Calculated properties

DFT-r2SCAN run on InGaZnO4 (amorphous), 12 O atoms (those within 4 Å of the defect) at interstitial H (charge -1; as H on metal; nearest metals Zn at 1.7 Å, Zn at 1.7 Å, Ga at 2.8 Å, Zn at 3.4 Å and Ga at 3.5 Å) (remark: not checked against measurements; a learned potential made the glass; usually not the lowest form at this charge; includes a lasting rearrangement of the glass; without the cell's charged background, about 0.2 eV higher per unit of positive charge) finished: average initial-state O 1s core-level binding energy shift relative to the same atoms in the defect-free structure = 0.04 eV